DFT results

Calculations on WBr₃ on Si-terminated tetragonal WSi₂(112) with rev-vdW-DF2 yield a nearest-neighbour W_ads–Si_surf distance of 2.47 angstrom, a shortest W(adsorbate)–W(surface) bond length of 3.17 angstrom, a nearest-neighbour Br_ads–Si_surf distance of 2.37 angstrom and a maximum W–Br bond distance in the adsorbate of 2.83 angstrom.